r2SCAN+rVV10 gives (diisopropylamino)silane adsorbed on clean Ru(0001) (1.01 nm² cell) (remark: a lower, reacted state exists) a closest approach of the molecule's H to any surface Ru atom of 1.97 Å, a max. Δd/d_0 of the molecule's C-H bonds on adsorption of 7 % and a net Bader charge on the adsorbed molecule of 0.05 e.